Calculated properties

## SrAl2Te4 in I422
rev-vdW-DF2 results
enthalpy of formation: -0.9 eV per atom

## Mo2WSi6 in C222
DFT (PBEsol) results
enthalpy of formation: -0.5 eV per atom